When the band of the symmetric Si-C stretch of CH3 bonded to Si (mixed with the symmetric Si-O stretch of O bonded to two Si; one mode per cell) at the reacting site before the step O-SiMe3* + SiCl4 → O-SiCl3* + SiMe3Cl (earlier: SiMe3(NMe2) binds at O-H and loses NMe2 as HNMe2) on Q³ α-cristobalite SiO2(101) surface (4.9 SiOH nm⁻²) (in-plane cell area of 1.6 nm²) is calculated with HSE06-D3(BJ) (remark: such values missed their lab check in r2SCAN+rVV10; less sure, as it couples to atoms that were held), the vibrational frequency in the harmonic approximation is 604 cm⁻¹.